First-principles data

## PtCo2Fe3 (space group P2/m), ε_biax = +1.5% in the (001) plane, all other strains zero
PBE results
average nearest-neighbor distance ⟨dNN⟩: 2.471 Å
min. Pt–1NN distance: 2.628 Å
maximum first-shell Pt–neighbour separation r_max: 2.713 Å

## ordered Cd0.5Zn0.5Te (space group P3m1), ε_biax = +3% in the (0001) plane, all other strains zero
PBEsol results
average nearest-neighbor distance ⟨dNN⟩: 2.718 Å
min. Te–1NN distance: 2.660 Å
maximum first-shell Te–neighbour separation r_max: 2.831 Å